First-principles data

In the lab, FePd (disordered fcc, Fm-3m) shows a saturation moment per atom of 1.5 μB (298 K, atomically disordered). We ran r2SCAN on rhombohedral FePd (iron palladium) (R-3m) and found that its total magnetic moment per atom is 1.69 Bohr magnetons per atom.